DFT-PBEsol gives VPd7 (Fm-3m) (remark: without LO-TO splitting) a highest zone-center phonon of 244 cm⁻¹.
DFT (LDA) predicts that cubic Laves phase ZrCo2 ((001) plane strained biaxially by +1.5%) (remark: without LO-TO splitting) has a highest zone-center phonon of 315 cm⁻¹.
MACE-MPA-0 (machine-learned potential) predicts that Mn2Fe5Co (Imm2) (remark: without LO-TO splitting) has a highest zone-center phonon of 199 cm⁻¹.
PET-OMAD-S (machine-learned potential) predicts that AlW5 (C2/m) (remark: without LO-TO splitting) has a highest zone-center phonon of 322 cm⁻¹.
DFT-PBEsol gives Mg5BeNiS8 (Immm) (remark: without LO-TO splitting) a highest zone-center phonon of 411 cm⁻¹.
AM05 gives InBr (Cmcm) (remark: without LO-TO splitting) a highest zone-center phonon of 92 cm⁻¹.
SevenNet-0 (machine-learned potential) predicts that LiAu2 (Fd-3m) (remark: without LO-TO splitting) has a highest zone-center phonon of 232 cm⁻¹.
MACE-MPA-0 (machine-learned potential) gives Pd3NiGe4 (Pm) (remark: without LO-TO splitting) a highest zone-center phonon of 224 cm⁻¹.
DFT-PBEsol gives Ni2SnCuIn2 (P-6m2) (remark: without LO-TO splitting) a highest zone-center phonon of 222 cm⁻¹.
r2SCAN+D3(BJ) predicts that CCl3F3Si (C2/m) (at 1 GPa) (remark: without LO-TO splitting) has a highest zone-center phonon of 1204 cm⁻¹.
MEAM (force field) gives Fe5CoNi2 (I4/mmm) (remark: without LO-TO splitting) a highest zone-center phonon of 276 cm⁻¹.
PET-OMat-S (machine-learned potential) predicts that CdMgSeTe (Pmn21) (remark: without LO-TO splitting) has a highest zone-center phonon of 279 cm⁻¹.
DFT-HSE06 predicts that BaAg2Ga3 (P6/mmm) (remark: without LO-TO splitting) has a highest zone-center phonon of 170 cm⁻¹.
EAM (force field) gives Ni2Cu5 (C2/c) (remark: without LO-TO splitting) a highest zone-center phonon of 280 cm⁻¹.
SevenNet-l3i5 (machine-learned potential) predicts that Ce2STeH2 (P-3m1) (remark: without LO-TO splitting) has a highest zone-center phonon of 933 cm⁻¹.
PET-OMat-S (machine-learned potential) predicts that GaVO4 (Cmmm) (remark: without LO-TO splitting) has a highest zone-center phonon of 767 cm⁻¹.